{"compound": "HfZrSi4N8", "space_group": "Pm", "method": "PET-OMAD-S (machine-learned potential)", "wavenumber of the lowest-lying optical phonon at the Brillouin zone centre (negative if imaginary) [cm-1]": 87.48}
{"compound": "BaSe₂SnTe", "space_group": "R3m", "method": "DFT-HSE06", "computed electronic band gap [eV]": 0.00}
{"compound": "AgCu₂Sn", "space_group": "R-3m", "system": "pressure: 3 GPa", "method": "DFT-PBEsol", "average volume per atom [A^3/atom]": 15.1}
{"compound": "O₂PbSeZr", "space_group": "P4/mmm", "method": "DFT (LDA)", "E_form [eV atom⁻¹]": -2.01}